{"formula": "tetragonal TaNbWMo", "sg": "I4/mmm", "case": "biaxially strained by -0.5% in the (001) plane", "xc": "DFT-HSE06", "lowest optical phonon at the zone centre (negative if imaginary) [cm⁻¹]": 114.9}
{"formula": "SrBiAsO6", "sg": "P312", "case": "-2.4% biaxial strain in the (0001) plane", "xc": "PET-OMAD-S (machine-learned potential)", "lowest optical phonon at the zone centre (negative if imaginary) [cm⁻¹]": 103.2}
{"formula": "rhombohedral RuPt2Al4", "sg": "R-3m", "case": "-1% [0001] uniaxial strain", "xc": "DFT-r2SCAN", "lowest optical phonon at the zone centre (negative if imaginary) [cm⁻¹]": 95.67}
{"formula": "Ca2PtPd", "sg": "Fm-3m", "xc": "DFT-PBEsol", "lowest optical phonon at the zone centre (negative if imaginary) [cm⁻¹]": 70.82}
{"formula": "TiSi4C5", "sg": "P3m1", "xc": "DFT-PBEsol", "lowest optical phonon at the zone centre (negative if imaginary) [cm⁻¹]": 101.7}
{"formula": "white P", "sg": "P-1", "case": "at p = 0.5 GPa", "xc": "r2SCAN+D3(BJ)", "lowest optical phonon at the zone centre (negative if imaginary) [cm⁻¹]": 23.82}
{"formula": "rhombohedral CaMgSbCl", "sg": "R-3m", "case": "fixed CaMgAsCl cell", "xc": "rVV10", "lowest optical phonon at the zone centre (negative if imaginary) [cm⁻¹]": 68.99}
{"formula": "trigonal Ga3Al2BAs6", "sg": "P3m1", "case": "biaxially strained by +0.8% in the (0001) plane", "xc": "PET-OMAD-S (machine-learned potential)", "lowest optical phonon at the zone centre (negative if imaginary) [cm⁻¹]": 38.88}
{"formula": "AlB2-type ScB2", "sg": "P6/mmm", "case": "-1.6% biaxial strain in the (0001) plane", "xc": "DFT-HSE06", "lowest optical phonon at the zone centre (negative if imaginary) [cm⁻¹]": 434.5}
{"formula": "CdZn2SeTe2", "sg": "I-4m2", "xc": "PET-OMAD-S (machine-learned potential)", "lowest optical phonon at the zone centre (negative if imaginary) [cm⁻¹]": 43.09}
{"formula": "SiW", "sg": "P4/nmm", "xc": "DFT-r2SCAN", "lowest optical phonon at the zone centre (negative if imaginary) [cm⁻¹]": 173.6, "resistivity from phonons at 300 K (in the basal plane) [μΩ cm]": 14.75, "resistivity from phonons at 300 K (along c) [μΩ cm]": 15.67, "electron-phonon coupling constant λ": 0.162, "electrons' mean free path at 300 K [nm]": 17.89}
{"formula": "trigonal CaInP", "sg": "P3m1", "xc": "DFT-r2SCAN", "lowest optical phonon at the zone centre (negative if imaginary) [cm⁻¹]": 133.3, "mean lattice thermal conductivity at 300 K [W/(m K)]": 5.009, "lattice thermal conductivity across the c axis at 300 K [W/(m K)]": 5.386, "lattice thermal conductivity along the c axis at 300 K [W/(m K)]": 4.255, "mean lattice thermal conductivity at 300 K with a single isotope of each element [W/(m K)]": 5.042}
{"formula": "rhombohedral InScO3", "sg": "R32", "xc": "DFT-PBEsol", "lowest optical phonon at the zone centre (negative if imaginary) [cm⁻¹]": 155.5, "mean electronic relative permittivity": 4.802, "mean lattice thermal conductivity at 300 K [W/(m K)]": 9.429, "lattice thermal conductivity across the c axis at 300 K [W/(m K)]": 9.539, "lattice thermal conductivity along the c axis at 300 K [W/(m K)]": 9.210, "mean lattice thermal conductivity at 300 K with a single isotope of each element [W/(m K)]": 9.434}
{"formula": "tetragonal Na2InGaS4", "sg": "I-42m", "xc": "DFT-r2SCAN", "lowest optical phonon at the zone centre (negative if imaginary) [cm⁻¹]": 75.92}
{"formula": "tetragonal HfCuCd", "sg": "P4/nmm", "xc": "DFT-HSE06", "lowest optical phonon at the zone centre (negative if imaginary) [cm⁻¹]": 50.77}
{"formula": "cubic AgCr4NiS8", "sg": "F-43m", "case": "fixed AgCr4NiSe8 cell", "xc": "DFT-r2SCAN", "remark": "doubtful: the run may have ended in a false, metastable or unconverged electronic or spin state", "lowest optical phonon at the zone centre (negative if imaginary) [cm⁻¹]": -599.9}